Computed values

A surface Co atom (bonded to 9 Co, and to Si of the adsorbate; 0.1 Å below the adsorbate-free surface's top heavy atom) beside reacted Si2Cl6 (split into Cl3Si2 (on Co) and 3 × Cl (on Co)) on bare Co(0001) (coverage 1.19 per nm²) was studied in PBEsol ΔSCF on r²SCAN+rVV10 geometries (remark: its lab check passed, but had no case like this; its calibration, in a metal, may not carry over; other products may be lower; about the mean of a spin-split line), where its core-level Co 2p3/2 binding energy (from the Fermi level, calibrated to one measured line) equals 778.27 eV.
Within PBEsol ΔSCF on r²SCAN+rVV10 geometries, a surface Co atom (bonded to 7 Si, and to Br of the adsorbate; 0.5 Å below the adsorbate-free surface's top heavy atom; one of 2 alike) beside reacted Br2 (split into 2 × Br (on Co and Si)) on pristine CoSi2(111) terminated by a complete Si–Co–Si triple layer (adsorbate coverage of 0.91 per nm²) (remark: its lab check passed, but had no case like this; its calibration, in a metal, may not carry over; other products may be lower) is found to have a core-level Co 2p3/2 binding energy (from the Fermi level, calibrated to one measured line) of 778.30 eV.